Ba₃Al₂Sb₄ in Pnnm, No. 58, temperature: 300 by Boltzmann equation in r2SCAN -> direction-averaged lattice contribution to the thermal conductivity at room temperature from Boltzmann transport theory at the r2SCAN level 2.00 W/m-K, minimum over directions of the lattice thermal conductivity κ_l at room temperature from r2SCAN Boltzmann transport 1.37 W/m-K, anisotropy factor κ_lat(max)/κ_lat(min) at room temperature from the BTE with the r2SCAN meta-GGA 2.10, average relative linewidth ⟨Γ/ω⟩ at room temperature from the r2SCAN phonon Boltzmann equation 1.39 %, fraction of the phonon thermal conductivity carried by interband tunneling at room temperature (r2SCAN BTE) 5.91 %
Po₃Se₄ in R3̄m, No. 166 by r2SCAN+rVV10 -> formation energy 0.02 eV atom⁻¹
NiCr₂O₇ in P2₁/c, No. 14 by r2SCAN+U -> formation energy -1.52 eV atom⁻¹
BAsO3 in P213 by HSE06 -> calculated VBM–CBM gap 6.38 eV
Sn₃W₂O₉ in P2₁/c, No. 14 by r²SCAN -> calculated minimum direct band gap 2.89 eV
CoScTe(110) in F4̄3m, No. 216, spin-restricted by PBEsol -> surface energy 1.37 J/m2
AlSi₃C₃N(112̄0) in P3m1, No. 156 by r²SCAN -> ionization potential 5.13 eV
LiPd₂Be₁₅(101̄0) in P3m1, No. 156 by r²SCAN -> surface energy 2.11 J/m2